Calculated properties

Calculations on wurtzite ZnTe (starting prototype: wurtzite) with PBEsol+D3 yield an energy relative to the P63mc (form 1) phase of 1.50 meV atom⁻¹.